Simulation summary

Compound; System; Functional; Remark; Infrared intensity I_⊥ (per cell, field perpendicular to the surface plane) [km/mol]
amorphous SiO2 with 4.1 OH per nm²; "band of the bend of OH bonded to Si (mixed with the Si-O stretch of OH bonded to Si; motion of the slab's own bonds; the highest in wavenumber of 3 such; 2 modes per cell) at the reacting site before the step O-H* + O-Si(nPr)Cl2* → (O)2Si(nPr)Cl* + HCl (earlier: Si(nPr)Cl3 binds at O-H and loses Cl as HCl), 1.5 nm² cell"; GGA-PBEsol; "not checked against measurements; one small patch, and a learned potential made the glass"; 66